Compound  System  Functional  Remark  Result
N-adsorbed Ru(10-10) (θ = 2.2 N/nm², initially adsorbate-free surface)  reaction 1/2 N2(g) → N(surface), 0.92 nm² cell  r²SCAN+rVV10  this method missed its lab check; r2SCAN+rVV10's magnetism here may be an artefact  integral reaction energy at this coverage, averaged from zero coverage -0.80 eV; coverage-averaged reaction energy, 1.1 nm⁻² → this coverage -0.83 eV
initially adsorbate-free anatase TiO2(001) with 3.1 × 10¹⁴ O atoms/cm² replaced, 2 F for each O  reaction O(surface) + F2(g) → 2 F(surface) + 1/2 O2(g), 1.28 nm² cell  r²SCAN+rVV10  not checked against measurements; the starting surface has a lower form  integral reaction energy at this coverage, averaged from zero coverage -5.64 eV
initially bare 4H-SiC(11-20), after adsorbing 7.5 S per nm²  reaction H2S(g) → S(surface) + H2(g), 1.07 nm² cell  RPBE//r²SCAN+rVV10  r2SCAN+rVV10 missed its lab check on metals  integral reaction energy at this coverage, averaged from zero coverage -0.98 eV
rearranged form of hydroxylated tetragonal SrTiO3(001), SrO-ended, with OH that bridge two Sr and lattice OH, after replacing 6.6 OH per nm² by Br  reaction OH(surface) + 1/2 Br2(g) → Br(surface) + 1/2 O2(g) + 1/2 H2(g), 1.21 nm² cell  r²SCAN+rVV10  not checked against measurements; a rebuilt layer, which a real surface needn't reach  integral reaction energy at this coverage, averaged from zero coverage 1.24 eV